Ni₉La₂Si (Cmmm) was studied in DFT (r2SCAN), where its DOS at the Fermi level equals 0.69 per eV per atom.
HfNaCsBr₆ (P-31c) was studied in r2SCAN+rVV10, where its formation energy from the elements equals -1.74 eV atom⁻¹.